Computed values

| compound | symmetry | case | theory | result |
|---|---|---|---|---|
| W$_2$SeTe$_3$ | Pm, #6 | - | r2SCAN+D3(BJ) | lattice constant a 6.252 Å; lattice constant b 3.431 Å; lattice constant c 13.97 Å |
| Ge2SiC | P3m1 | (11-20) surface, 3.6 Å film | PBE | surface energy 0.51 J/m2 |